With r2SCAN, we obtain for Ca2 Ge1 O4 in P21/c, #14 (at 300 K) a lattice thermal conductivity within one 100 nm grain (a) of 1.8 W/(m K), a lattice thermal conductivity within one 100 nm grain (b) of 2.3 W/(m K) and a lattice thermal conductivity within one 100 nm grain (c) of 1.9 W/(m K).
Calculations on LiInMo2O8 in C2/c (at 300 K) with r2SCAN yield a lattice thermal conductivity within one 100 nm grain (a) of 2.8 W/(m K), a lattice thermal conductivity within one 100 nm grain (b) of 2.5 W/(m K) and a lattice thermal conductivity within one 100 nm grain (c) of 3.7 W/(m K).